Computed values

A neutral Pt vacancy (site 1 of 5) in Mg3Pt12Ag in P4/mmm (32-atom cell) was studied in PBEsol, where its density of states within about 0.4 eV of the Fermi energy equals 0.779 states/eV per atom.

A film, in (001) orientation, of GaBr2 (~10 Å thick, outermost Br replaced by I) was studied in TASK, where its electron affinity χ equals 3.00 eV.

Within GAM, the Ti_In defect in epsilon-In2S3 (sublattice concentration 1/16) is found to have a total spin moment ms of the cell of 0.926 μB and a maximum atom-resolved spin moment of 0.803 μB.

The Re_Pb defect in rock salt PbTe in Fm-3m (6.25% Re substitution) was studied in r2SCAN+rVV10 (remark: doubtful: the cell isn't fully relaxed), where its calculated width of the largest electronic gap close to EF equals 0.256 eV and its calculated HOMO-LUMO gap equals 0.000 eV. As measured, undoped PbTe (cubic, Fm-3m) has a band gap of 0.31 eV (298 K).

The V_Y (q = 0) defect in AuYSi in P6_3mc (calculated in a cell of 24 atoms) was studied in optB88-vdW, where its density of states within about 0.4 eV of the Fermi energy equals 0.455 states/eV per atom.

Within PBEsol, the v_Ag (q = 0) defect in VCu2AgSe4 in P-42m (32-site supercell, all Δμ = 0 relative to the elemental phases) is found to have a ΔEf of 0.67 eV.

the Cu2ScYO4 (11-20) surface in P-3m1 (5.0 Å thin film) was studied in PBEsol, where its electron affinity χ equals 2.03 eV.

Within HSE06, the La2Ca4As3O2 (101) surface in I4/mmm (13.3 Å thin film) is found to have a calculated bandgap of 0.00 eV.

The Ru_Sc defect in thortveitite (Sc2Si2O7) (sublattice concentration 1/8) was studied in PBEsol, where its total spin moment ms of the cell equals 1 μB and its maximum atom-resolved spin moment equals 0.680 μB.

The Na_Ba defect in CrAgBaTe3 in P2_1/m (sublattice concentration 1/4) was studied in PBEsol (remark: doubtful: the moment doesn't fit the electron count, so bands are partly filled on this k-mesh), where its total spin moment ms of the cell equals 11.59 μB and its maximum atom-resolved spin moment equals 3.070 μB.

the Pt2LaSrAs2 (11-20) surface in P-3m1 (8.6 Å thin film) was studied in r²SCAN, where its work function Φ equals 3.97 eV.

Within HSE06, a freestanding sheet of PdMnO4 in C2/m (2-layer) (remark: not the ground state) is found to have a calculated bandgap of 2.88 eV.

Within PBEsol, the Al2Ru (001) surface in I4/mmm (16.8 Å thin film) is found to have a work function Φ of 3.07 eV.

The W_Mo defect in ordered MoAs0.5P0.5 in P-6m2 (sublattice concentration 1/18) was studied in r2SCAN+rVV10 (remark: doubtful: it includes the strain energy of another functional's geometry), where its energy of substitution equals 0.63 eV.

The Mn_Nb defect (8-fold site) in hexagonal Nb5Si3 (sublattice concentration 1/20) was studied in r²SCAN, where its energy of substitution equals 0.65 eV.

Within PET-MAD-S 1.6 (machine-learned potential), Cd2La2AgKF12 in P-6 is found to have a V/N of 13.8 Å3/atom.

Cu3Al2 in R-3m was studied in r²SCAN, where its calculated bandgap equals 0.00 eV. In the lab, Cu3Al2 (δ) shows a band gap of 0 eV (metallic, no gap).

Within PBEsol, Mg3PdCu in Cmcm is found to have a density of states within about 0.4 eV of the Fermi energy of 0.330 states/eV per atom.

Within PET-OMat-S (machine-learned potential), the Al2Co2Ti (11-20) surface in R3m (5.5 Å thin film) (remark: doubtful: the cells may differ in a second way, such as a distortion that only some of them made, so their differences needn't come from the stated change) is found to have a surface energy per unit area of 1.48 J m⁻².

Within HSEsol, a film, in (110) orientation, of FeTaZr2 (~9 Å thick, outermost Fe replaced by Ru) is found to have a density of states within about 0.2 eV of the Fermi energy of 0.682 states/eV per atom.

Within HSE06, OsK2Br6 in C2/m is found to have a maximum atom-resolved spin moment of 1.478 μB.

Within MVS, L12 Co3V is found to have a density of states within about 0.4 eV of the Fermi energy of 1.067 states/eV per atom.

AlCuZn2Ca2 in Cmcm was studied in PET-MAD-S 1.6 (machine-learned potential), where its polycrystalline transverse sound velocity equals 2.919 km s⁻¹ and its Debye temperature from elastic constants equals 359.1 K.

Within CAM-B3LYP, the Nb_V defect in VSrSi2O7 in P2_1/m (sublattice concentration 1/4) (remark: doubtful: the run may have ended in a false, metastable or unconverged electronic or spin state) is found to have a calculated width of the largest electronic gap close to EF of 5.594 eV, a calculated HOMO-LUMO gap of 5.594 eV and a total spin moment ms of the cell of 2 μB.

A freestanding sheet of bulk Janus 2H-MoSSe (1-layer) was studied in rev-vdW-DF2 (remark: doubtful), where its ionisation energy equals 6.22 eV.

The V_Cl (q = 0) defect in Cs2TeCl4I2 in I4/mmm (calculated in a cell of 36 atoms) was studied in DD-r2SCANH, where its calculated width of the largest electronic gap close to EF equals 2.910 eV, its calculated HOMO-LUMO gap equals 2.910 eV, its total spin moment ms of the cell equals 1 μB and its maximum atom-resolved spin moment equals 0.534 μB.

Within LDA, the C_Ge (q = 0) defect (next to 2 C) in ordered Ge0.4Si0.6C in Imm2 (calculated in a cell of 50 atoms) is found to have a density of states within about 0.4 eV of the Fermi energy of 0.076 states/eV per atom.

Within PBEsol, the Sn5Ag (010) surface in Cmmm (14.7 Å thin film) (remark: doubtful) is found to have a density of states within about 0.2 eV of the Fermi energy of 0.518 states/eV per atom.

Cd substituting for Li in LiLa2AuO2Se2 in P-4m2 (1 in 4) was studied in WC, where its calculated width of the largest electronic gap close to EF equals 0.982 eV and its calculated HOMO-LUMO gap equals 0.000 eV.

Within r²SCAN, Mg6Ba2Ge3 in P31m is found to have a density of states within about 0.4 eV of the Fermi energy of 0.357 states/eV per atom.

Within r²SCAN, the In_Au defect (next to 6 Al and 4 Au) in Al2Au3 in Pnma (sublattice concentration 1/24) is found to have a density of states within about 0.4 eV of the Fermi energy of 0.218 states/eV per atom.

Within r2SCAN+rVV10, the In_Pb defect in SnPbS2 in P2_1/c (sublattice concentration 1/8) is found to have a lattice parameter a of 5.937 Å, a lattice constant b of 11.45 Å, a lattice parameter c of 5.925 Å, an average bond length at the dopant site (6 nearest neighbors) of 2.983 Å and a relative change in volume per atom of -1.044 %.